Simulation summary

At the DFT (r2SCAN) level, an extra Ag atom in amorphous La2O3 (charge 0, mean over cells' lowest sites) (remark: this method missed its lab check; a learned potential made the glass) shows a shortest interatomic distance from Ag of 2.25 Å.
According to DFT (r2SCAN), an added Ag atom in a-SiBCN (8% H) (charge +1 e, most stable site in each amorphous cell, cell-averaged) (remark: this method missed its lab check; the glass is a bond-switching model; the guest binds to a flaw of the glass in some cells) has a shortest interatomic distance from Ag of 2.24 Å.